thermal ALD of Co on Co(0001) from Co(acac)2, then O2, then CH3OH, doses: 10 Pa for 2 s then 100 Pa for 10 s then 100 Pa for 10 s, with 5 s purges, acac: acetylacetonate by a mean-field microkinetic model on optB88-vdW//rev-vdW-DF2 (worse than guessing on published processes) (remark: this model missed its lab check; the model has no sink for the precursor's carbon, so any that stays limits growth; saturation is unsure, as dense layers rebuild the surface; no growth of Co, with solid Co3O4 favoured; that may be false, as this functional puts deposition too far uphill) -> net number of Co atoms deposited per unit area per cycle at 100 °C 0.00 atoms/nm²